First-principles data

According to MACE-MPA-0 (machine-learned potential), Cu10In5B5As2S18 in No. 1 (dopant pair: middle) has a defect–defect interaction energy (negative if attractive) of -0.041 eV.

According to hybrid DFT (HSE06), Co3CuAu5In6 in P31m (middle pair) (remark: doubtful: it includes the strain energy of another functional's geometry) has a defect–defect interaction energy (negative if attractive) of -0.816 eV.

At the SevenNet-0+D3(BJ) (machine-learned potential) level, Ga9Al6P3As10Te2 in No. 1 (distant pair) shows a defect–defect interaction energy (negative if attractive) of 0.059 eV.

According to hybrid DFT (HSE06), CsK11Ga12H12 in No. 1 (distant pair) (remark: doubtful: it includes the strain energy of another functional's geometry) has a defect–defect interaction energy (negative if attractive) of 0.165 eV.

At the DFT (r2SCAN) level, Sc8TiC6 in No. 1 (distant pair) (remark: doubtful: it includes the strain energy of another functional's geometry) shows a defect–defect interaction energy (negative if attractive) of -0.050 eV.

At the DFT (PBEsol) level, Ta4Nb2Si2C7P in No. 156 (distant pair) (remark: doubtful: the cells may differ in a second way, such as a distortion that only some of them made, so their differences needn't come from the stated change) shows a defect–defect interaction energy (negative if attractive) of -1.232 eV.

At the WC level, MgGa5AlN2P5 in No. 1 (near pair) (remark: doubtful: it includes the strain energy of another functional's geometry) shows a defect–defect interaction energy (negative if attractive) of 0.041 eV.

At the DFT (r2SCAN) level, Sr4Zn3SF13 in No. 189 (dopant pair: middle) (remark: doubtful: the cell's symmetry or starting geometry may have kept it from a lower structure) shows a defect–defect interaction energy (negative if attractive) of 0.397 eV.

According to DFT (PBEsol), NaSc7C6 in No. 1 (dopant pair: middle) (remark: doubtful) has a defect–defect interaction energy (negative if attractive) of 0.234 eV.

At the hybrid DFT (HSE06) level, FeIr3Ag2Rh10 in No. 99 (dopant pair: middle) (remark: doubtful: it includes the strain energy of another functional's geometry) shows a defect–defect interaction energy (negative if attractive) of 0.370 eV.

At the SevenNet-l3i5 (machine-learned potential) level, Zr10AlSn5 in No. 38 (distant pair) shows a defect–defect interaction energy (negative if attractive) of 0.065 eV.

According to BLYP, ScCu5Ga6Si in P1 (middle pair) (remark: doubtful: it includes the strain energy of another functional's geometry) has a defect–defect interaction energy (negative if attractive) of -0.043 eV.

At the hybrid DFT (HSE06) level, Mn6Cu5AuGa6 in No. 189 (dopant pair: middle) (remark: doubtful: it includes the strain energy of another functional's geometry) shows a defect–defect interaction energy (negative if attractive) of -0.010 eV.

At the r2SCAN+rVV10 level, K4Sc2In2PO7 in No. 1 (dopant pair: middle) shows a defect–defect interaction energy (negative if attractive) of -2.777 eV.

At the DFT (r2SCAN) level, GaPb7S4Te4 in No. 1 (distant pair) (remark: doubtful: it includes the strain energy of another functional's geometry) shows a defect–defect interaction energy (negative if attractive) of -0.318 eV.

At the r2SCAN+D3(BJ) level, Mg7ReC12 in No. 8 (distant pair) (remark: doubtful: it includes the strain energy of another functional's geometry) shows a defect–defect interaction energy (negative if attractive) of -2.043 eV.